Simulation summary

1. 3C-silicon carbide [F-43m], Si vacancy (VSi), total spin moment of 1 μB in the +1 charge state and 0 μB in the 0 charge state: HISS (remark: the same atoms are lower as another defect; may be a broken-symmetry spin state; the spin is unsure) mass-weighted displacement ΔQ between charge states +1 and 0 0.81 amu^½ Å, largest shift in atomic position between the relaxed +1 and 0 charge states 0.14 Å
2. InGaZnO4 [P2/m], S on O's site, with its cations ordered, on the O site with 2 Ga + 2 Zn neighbours at a mean 2.03 Å, net spin 1 μB at charge +1 and 0 μB at charge 0, in a metastable form at charge 0: DD-r2SCAN (remark: one charge is never the lowest (negative U)) mass-weighted displacement ΔQ between charge states +1 and 0 2.58 amu^½ Å, largest shift in atomic position between the relaxed +1 and 0 charge states 0.21 Å
3. monoclinic hafnium oxide [P2_1/c], Rh on the Hf site (RhHf), total spin moment of 0 μB in the -1 charge state and 1 μB in the -2 charge state: DD-r2SCAN mass-weighted displacement ΔQ between charge states -1 and -2 2.66 amu^½ Å, largest shift in atomic position between the relaxed -1 and -2 charge states 0.32 Å
4. low quartz (silica), vacancy-S pair (VO–SO), N↑ − N↓ equivalent to 1 μB at q = +1 and 0 μB at q = 0, higher-lying local minimum at q = 0: r2SCAN meta-GGA (remark: one charge is never the lowest (negative U)) mass-weighted displacement ΔQ between charge states +1 and 0 2.68 amu^½ Å, largest shift in atomic position between the relaxed +1 and 0 charge states 0.38 Å
5. diamond cubic silicon, Re at an interstitial site (Re(i)), total spin moment of 1 μB in the 0 charge state and 2 μB in the -1 charge state: HSE06 hybrid DFT (remark: the spin is unsure) mass-weighted displacement ΔQ between charge states 0 and -1 0.46 amu^½ Å, largest shift in atomic position between the relaxed 0 and -1 charge states 0.02 Å
6. beta-silicon nitride, Fe at an interstitial site (Fe(i)), total spin moment of 3 μB in the +1 charge state and 2 μB in the 0 charge state: HSE06 hybrid DFT mass-weighted displacement ΔQ between charge states +1 and 0 0.71 amu^½ Å, largest shift in atomic position between the relaxed +1 and 0 charge states 0.04 Å
7. wurtzite gallium nitride [P6_3mc], vacancy-Sn pair (VGa–SnGa), total spin moment of 2 μB in the 0 charge state and 1 μB in the -1 charge state: HSE06 hybrid DFT mass-weighted displacement ΔQ between charge states 0 and -1 1.72 amu^½ Å, largest shift in atomic position between the relaxed 0 and -1 charge states 0.11 Å
8. monoclinic zirconia, Ru on the Zr site (RuZr), total spin moment of 3 μB in the +1 charge state and 2 μB in the 0 charge state: HISS mass-weighted displacement ΔQ between charge states +1 and 0 1.51 amu^½ Å, largest shift in atomic position between the relaxed +1 and 0 charge states 0.14 Å
9. corundum (alumina), Cr on the Al site (CrAl), total spin moment of 2 μB in the +1 charge state and 3 μB in the 0 charge state: r2SCAN meta-GGA mass-weighted displacement ΔQ between charge states +1 and 0 0.90 amu^½ Å, largest shift in atomic position between the relaxed +1 and 0 charge states 0.08 Å
10. interstitial H near the interface of nitrided SiO2 on 4H-SiC(11-20), d = 5.5 Å from interface 1 into a-SiO2, bonding: 1 O (q = +1), 1 Si (q = -1): HSE06 hybrid DFT (remark: one site in one model; a metastable level; its depth differs with its charge; this method missed its lab check; includes rebonding) mass-weighted displacement ΔQ between charge states 0 and -1 6.3 amu^½ Å
11. monoclinic gallium oxide, As on the O site (AsO), O site with Ga coordination number 4 and average bond distance 2.01 Å, supercell moment 0 μB for charge +3, 1 μB for charge +2, metastable atomic arrangement for charge +2: HSE06 hybrid DFT (remark: it has rearranged away from the named sites; one charge is never the lowest (negative U)) mass-weighted displacement ΔQ between charge states +3 and +2 3.72 amu^½ Å, largest shift in atomic position between the relaxed +3 and +2 charge states 0.33 Å
12. an O vacancy near the interface of Al2O3 on Si(001), 6.7 Å into the amorphous Al2O3 from interface 1, the upper (001) face of Si against Al2O3, at a site bonded to 3 Al: HSE06 hybrid DFT (remark: one site in one model; includes a wider rearrangement of the stack; not converged with the cell's size; a lower structure may be missing; this method missed its lab check; includes rebonding) mass-weighted displacement ΔQ between charge states +2 and 0 12.9 amu^½ Å